Computed values

According to r2SCAN molecular dynamics, one impact of a neutral 5 eV Cl atom on unsupported ML h-BN (incident along the normal, on a line that passes 0.71 Å from B at the top and 0.73 Å from N at the top, slab at 0 K) (remark: not checked against measurements; one trajectory, not a mean) has an energy along the normal that the reflected Cl lacks to escape of 0.12 eV and a lateral kinetic energy of the reflected Cl (as it comes clear) of 0.1 eV.